DFT results

Crystal; Symmetry; System; Functional; Remark; Result
Zr3AlC; Pm-3m; +1% biaxial strain in the (001) plane, other dimensions held; LAK; -; density of states within about 0.2 eV of the Fermi level 0.422 states/eV per atom
tetragonal Cr2NiAu intermetallic; P4/mmm; +1.2% uniaxial strain along [110]; PBEsol; -; volume 13 Å³/atom
FeNi5; Pmmm; +3.38% shear strain between [001] and [010]; PBEsol; -; "density of states within about 0.2 eV of the Fermi level 1.150 states/eV per atom; spin polarisation near the Fermi level -70.38 %; largest spin moment on one atom 2.639 μB; energy relative to the unstrained cell 5.693 meV/atom; shear stress 5.154 GPa"
tetragonal AlB4N5; I-4; +3% uniaxial strain along [001], other dimensions held; HSE06; -; mean electron mass 0.40 m_e
tetragonal ordered HfGe0.5Si0.5O4; P-4m2; +1.5% biaxial strain in the (001) plane, other dimensions held; PBEsol; -; "lowest optical phonon at the zone centre (negative if imaginary) -135.2 cm⁻¹; mean electronic relative permittivity 4.090; long-wavelength refractive index (mean over directions) 2.022; birefringence (extraordinary less ordinary index) 0.023"
trigonal vanadium tin sulfide VSn4S10; P-3m1; -; BEEF-vdW; -; calculated band gap 0.0 eV
monoclinic MnPt2Ni4 intermetallic; C2/m; -; PET-OMat-S (machine-learned potential); without LO-TO splitting; top optical phonon 268 cm-1
TaAsSe; P4/nmm; -; PBEsol; -; volume 18 Å³/atom